Calculated properties

formula & symmetry & case & functional & vacuum work function [eV] \\
\hline
(100)-oriented half-Heusler BiNiSc surface & F-43m & top layer Ni, then ScBi & r²SCAN & 3.47 \\
(10-11)-oriented Al$_9$FeMg$_3$Si$_5$ surface & P-62m & top layer Si, then Al & r²SCAN & 4.26 \\
(011)-oriented Hf$_3$CN$_2$ surface & Immm & top layer N, then Hf and N & r²SCAN & 3.71 \\
(101)-oriented In$_2$AgAsSe$_2$ surface & I-4m2 & top layer Se, then In & r2SCAN+rVV10 & 4.92 \\
Rh4Zn2AlSn & P4/mmm & (101) surface, ending in 2 Rh over AlSn & r²SCAN & 4.65 \\
Co8Pt3 & C2/m & (010) surface, ending in Co8Pt3 over Co8Pt3 & r²SCAN & 4.66 \\
(100)-oriented Ag$_2$Mg$_4$Sr surface & P4$_2$/mnm & top layer Mg, then Mg and Ag & r²SCAN & 3.45 \\
Y2MoCrSi2C & Cm & (100) surface, ending in Y over C & r²SCAN & 2.56 \\
(10-11)-oriented Zr$_3$CN$_2$ surface & P-3m1 & top layer half a layer of N, then Zr and C & r²SCAN & 3.18 \\
(111)-oriented cubic Laves phase erbium dialuminide surface & - & top layer 3 Al, then Er & r²SCAN & 4.42 \\
(111)-oriented AuCuSc$_2$ surface & Fm-3m & top layer half a layer of Cu, then Sc & r²SCAN & 3.14 \\
(101)-oriented Pt$_4$Rh surface & I4/m & top layer half a layer of Rh, then Pt & r²SCAN & 5.07 \\
(10-10)-oriented In$_3$Pt$_2$PdY$_3$ surface & P-62m & top layer half a layer of In, then YPdIn & r²SCAN & 3.90 \\
(100)-oriented Pt$_{11}$Zr$_9$ surface & I4/m & top layer 2 Pt (out of ZrPt$_3$), then Zr & r²SCAN & 4.29 \\
(110)-oriented Ag$_3$Ca$_5$ surface & I4/mcm & top layer Ag, then 2 Ca & r²SCAN & 3.03 \\
Sr2FeMoO6 & Fm-3m & (331) surface, ending in 2 O (out of SrO3) over Fe, SrO (out of SrO3) and Mo & r²SCAN & 3.77 \\
(001)-oriented Al$_4$CuIrBa$_2$ surface & Amm2 & top layer Ba, then 2 Al and Cu & r²SCAN & 1.65 \\
(100)-oriented CsCl-type AgYb surface & - & top layer half a layer of Ag, then Yb & r²SCAN & 3.73 \\
(11-20)-oriented Al$_3$Cu$_2$IrY$_3$ surface & P-62m & top layer 2 Al, then IrCu$_2$ & r²SCAN & 4.08 \\
(100)-oriented IrNiTi$_2$ surface & Fm-3m & top layer 2 Ti, then NiIr & r²SCAN & 4.19 \\
(01-15)-oriented Bi$_2$Ge$_3$Te$_6$ surface & R3m & top layer Ge, then Te, Te, Bi and Te & r2SCAN+rVV10 & 4.60 \\
(001)-oriented rhodium diantimonide surface & P2$_1$/c & top layer Sb, then Sb and Rh & r²SCAN & 4.62 \\
(101)-oriented Cu$_2$SrAs$_2$ surface & I4/mmm & top layer As, then Cu & r²SCAN & 4.66 \\
(011)-oriented InRu$_2$Y$_6$ surface & Immm & top layer half a layer of In, then Y & r²SCAN & 3.29 \\